DFT results

Within DFT-r2SCAN, ZnGa5O8 [F-43m] is found to have a theoretical energy gap of 0.00 eV.
TiPt8 [I4/mmm] was studied in DFT-r2SCAN, where its theoretical energy gap equals 0.00 eV.
Mg4V2O9 [P-3c1] was studied in DFT-HSE06, where its theoretical energy gap equals 3.51 eV.
Re6RuOs [P-6m2] was studied in DFT-HSE06, where its theoretical energy gap equals 0.00 eV.
Cs3BaZrSbTe3 [P21/c] was studied in DFT-HSE06, where its theoretical energy gap equals 2.24 eV.
Within DFT-r2SCAN, Mn3CoB4 [Cmc21] is found to have a theoretical energy gap of 0.00 eV.
InGaO2 [R3m] was studied in HSE06+D3, where its theoretical energy gap equals 0.00 eV.
Within DFT-HSE06, Sm3O3(PO4) [C2/m] (remark: 4f levels left out) is found to have a theoretical energy gap of 5.77 eV.
Within DD-r2SCANH with spin-orbit coupling, LiYMgWN4 [I-4] is found to have a theoretical energy gap of 3.76 eV.
Within DFT-HSE06, ZnGa4ON4 [P3m1] is found to have a theoretical energy gap of 2.01 eV.
CdZn2MoN4 [Pmn21] was studied in DFT-HSE06, where its theoretical energy gap equals 3.11 eV.
Within DFT-HSE06, YScO2Se [P3m1] is found to have a theoretical energy gap of 2.68 eV.
NaTaO2 [P-6m2] (start: r²SCAN) was studied in GW (G0W0 from r2SCAN), where its theoretical energy gap equals 2.21 eV.
Within optB86b-vdW, AgBiO2 [Pca21] is found to have a theoretical energy gap of 1.08 eV.
Within DFT-HSE06, CuGaGeSiAsP3 [P1] is found to have a theoretical energy gap of 1.42 eV.
Within DD-RSH-CAM with spin-orbit coupling, Al2HfTi2O9 [R-3c] is found to have a theoretical energy gap of 6.25 eV.